| Formula | Space group | Functional | Near-Fermi-level density of states (DOS, window half-width ≈ 0.2 eV) [states/eV per atom] |
|---|---|---|---|
| HfCoNiSi2 | Cmme | SCAN | 0.511 |